Simulation summary

At the r²SCAN+rVV10 level, the reaction C2H3O2* + NH3 → AcOH + NH2* at a full inhibitor layer of acetic acid (bound by AcOH + OH* → C2H3O2* + H2O; 3.4 per nm²) on OH-terminated amorphous SiO2 (4.1 OH nm⁻²) (lateral cell area: 1.45 nm²) (remark: one patch of a glass that a learned potential made; the slab has a lower form) shows a dTS(H–O) of the bond formed in the reaction of 1.14 Å, a dTS(N–Si) of the bond formed in the reaction of 1.79 Å, a dTS(N–H) of the bond cleaved in the reaction of 1.38 Å, a dTS(O–Si) of the bond cleaved in the reaction of 1.95 Å, a lower bound on ν_imag of the transition state of 370 cm-1 and a zero-point energy correction to the transition-state energy relative to the separated reactants of 0.05 eV.